formula, symmetry, system, theory, remark, result
SrFeO6I, P312, "neutral vacancy on the O sublattice (V_O), 27-atom cell", HSE06, not the ground state, theoretical energy of the lowest unoccupied state relative to the highest occupied state 2.714 eV
CoNi, Pnma, "(001) face, 9.9 Å film", PET-OMat-S (machine-learned potential), -, surface energy per unit area 2.58 J/m2